DFT results

compound	space group	case	method	mean outward NN displacement Δr around the defect [angstrom]	largest atomic shift in the host crystal [angstrom]
HfTi2VO8	Pm	neutral O vacancy (site 8 of 8), 24-atom cell	r2SCAN	-0.039	0.249
Cd$_{3}$S$_{5}$TeZn$_{3}$	P3m1	Zn$_{Cd}^{0}$ (site 3 of 3), 36-atom cell	PBE	-0.147	0.187
ordered In$_{0.4}$Al$_{0.6}$Sb	Cm	Al$_{Sb}^{0}$ (site 5 of 5), 30-atom cell	PBE	-0.138	0.250
Ag$_{2}$BiLi$_{4}$Sb	P4/nmm	Bi$_{Sb}^{0}$, 32-atom cell	PBEsol	0.040	0.076
SSeSn$_{4}$Te$_{2}$	P2/m	V$_{S}^{0}$, under -1.5% of biaxial strain in the (001) plane (on the ordered crystal's own axes), 32-atom cell	PBE	-0.057	0.088
MgSb$_{2}$Sn	R3m	V$_{Mg}^{0}$, 28-atom cell	PBEsol	-0.552	0.669
Cu3P	P-3c1	neutral Cu vacancy (next to 3 P), 24-atom cell	PBE	-0.065	0.065
As$_{2}$O$_{5}$	Fdd2	V$_{O}^{0}$ (site 1 of 3), 28-atom cell	PBEsol	-0.147	0.192
MoN	P63/mmc	neutral N vacancy, 32-atom cell	PBE	-0.001	0.062
InGa2Al3N6	Cm	neutral Al vacancy (site 2 of 3), 24-atom cell	PBE	0.210	0.248
A15 Nb3Pt	Pm-3n	neutral Pt-on-Nb antisite, 32-atom cell	PBEsol	-0.005	0.085
Si$_{2}$Sr	Pnma	V$_{Si}^{0}$ (site 2 of 3), 24-atom cell	PBEsol	0.168	0.894
Cu$_{2}$O	Cmme	V$_{Cu}^{0}$ (site 2 of 2), under +2.4% of biaxial strain in the (110) plane, 24-atom cell	PBE	-0.024	0.066
NiSiTa	F-43m	Si$_{Ni}^{0}$, 24-atom cell	PBEsol	0.007	0.033
InN$_{3}$ScY	I4mm	V$_{N}^{0}$ (next to 1 In, 4 Sc and 1 Y), 30-atom cell	r2SCAN	0.057	0.455
Mg$_{3}$O$_{7}$Zn$_{4}$	R3m	V$_{Zn}^{0}$ (site 2 of 4), 42-atom cell	PBE	0.255	0.256